Computed values

Task: estimate the HSE06 ΔSCF on r²SCAN+rVV10 geometries result for an As atom (bonded to 3 H, and to Al of the surface) of intact adsorbed AsH3 on pristine AlN(101̄0) (surface concentration Γ = 1.08 nm⁻²) (remark: its lab check passed, but had no case like this; its calibration, in a metal, may not carry over; at best metastable, as a reacted form is lower).
Answer: core-level As 3d5/2 binding energy (from the vacuum level of the adsorbate-free surface, calibrated to one measured line) 48.53 eV